Q: What does rVV10 give for LaB6 (space group Pm-3m)?
A: The elastic constant C33 is 463 GPa, the elastic constant C44 is 90.4 GPa and the elastic constant C66 is 90.4 GPa.
When it is measured, the C44 is 84 GPa (single crystal, 200 K, ultrasonic).

Task: estimate the SCAN result for DyVO4 (space group I41/amd).
Answer: elastic constant C33 330 GPa, elastic constant C44 48.3 GPa and elastic constant C66 18.4 GPa
In experiments on DyVO4 (I41/amd), the C66 is 15 GPa (tetragonal I4_1/amd, 298 K, Brillouin scattering).

Q: What does LAK give for ZnTe (space group F-43m)?
A: The elastic constant C33 is 66.9 GPa, the elastic constant C44 is 33.7 GPa and the elastic constant C66 is 33.7 GPa.
In experiments on it, the C44 is 31.3 GPa (B3, single crystal, 295 K).

Task: estimate the r²SCAN0 result for eitelite Na2Mg(CO3)2.
Answer: elastic constant C33 113 GPa, elastic constant C44 26.6 GPa and elastic constant C66 71.6 GPa